According to DFT-PBEsol, a sheet of In4Ga2Se5S (+0.75% biaxial strain in its plane) (remark: doubtful) has a conduction band minimum below the vacuum level of 4.38 eV.
According to DFT-PBEsol, Sn2CGe (P-4m2, #115) has a density of states N(E) averaged over approximately EF ± 0.2 eV of 0.183 states/eV per atom, a mean magnitude of the group velocity on the Fermi surface of 3.889 10⁵ m/s, a Hill shear modulus of 37.89 GPa, an aggregate Young's modulus Y (VRH) of 97.85 GPa, an elastic constant C11 of 123.5 GPa and an elastic constant C12 of 52.41 GPa.